La₄N₃ in I4/mmm, No. 139; SevenNet-0 (machine-learned potential) (remark: without LO-TO splitting); top optical phonon: 236 cm-1
RbSnP in R3m; r2SCAN (remark: without LO-TO splitting); top optical phonon: 302 cm-1
BaSrMgAs2 in Cmc21; SG4 (remark: without LO-TO splitting); top optical phonon: 274 cm-1
Cs3F2Cl in P-3m1; r2SCAN (remark: without LO-TO splitting); top optical phonon: 206 cm-1
Ti2ZrNi in P4/mmm; PBEsol (remark: without LO-TO splitting); top optical phonon: 253 cm-1
CdZn₃Te₄ in P-4m2, No. 115, -0.8% biaxial strain in the (001) plane; r2SCAN (remark: without LO-TO splitting); top optical phonon: 194 cm-1
Mg₄La₂AlInO₂ in I4/mmm, No. 139; HSE06 (remark: without LO-TO splitting); top optical phonon: 440 cm-1
Hf₂PdTe₃Se₃ in R3, No. 146; r2SCAN+rVV10 (remark: without LO-TO splitting); top optical phonon: 213 cm-1
Ag2CdSiSSe3 in Cm; r2SCAN (remark: without LO-TO splitting); top optical phonon: 471 cm-1
monoclinic Cu₂SiS₃, +3.6% shear strain between [010] and [100]; r2SCAN (remark: without LO-TO splitting); top optical phonon: 556 cm-1
MgTe in R3m, No. 160; PBEsol (remark: without LO-TO splitting); top optical phonon: 270 cm-1
CuCN in P6mm, No. 183; PET-OMAD-S+D3(BJ) (machine-learned potential) (remark: doubtful: it relaxed to a cell whose proportions differ from the given one's by over 8%; without LO-TO splitting); top optical phonon: 2232 cm-1
Ti₂NbMg in P4/mmm, No. 123; PBEsol (remark: without LO-TO splitting); top optical phonon: 277 cm-1
InGaI6 in C2, on the lattice of InGaAt6; rVV10 (remark: without LO-TO splitting); top optical phonon: 155 cm-1
AgAuN4Te2 in P-1; HSE06+D3 (remark: without LO-TO splitting); top optical phonon: 2545 cm-1
GeBi₂S₄ in R-3m, No. 166, at 1.5 GPa; rVV10 (remark: without LO-TO splitting); top optical phonon: 266 cm-1